Computed values

crystal; space group; case; method; remark; result
Zr6C2PN; R3; -; DFT-PBE; -; volume 16.4 A^3/atom
Hf3S4Se2; -; two-dimensional (2D) nanosheet; PW91; -; ionization potential (IP) 5.94 eV
NaLiAg2Cl4; Pmm2; neutral Ag-on-Li antisite (AgLi), pure-element reservoirs, 32-atom supercell; PBE+D3(BJ); doubtful: it includes the strain energy of another functional's geometry; ΔEf 2.89 eV
Sc2Ge2Se2S3; P3m1; -; PET-OMat-S (machine-learned potential); doubtful: it includes the strain energy of another functional's geometry; excess enthalpy over a mechanical mixture of P-3m1 Sc2Ge2Se5 and P-3m1 Sc2Ge2S5 11.46 meV/atom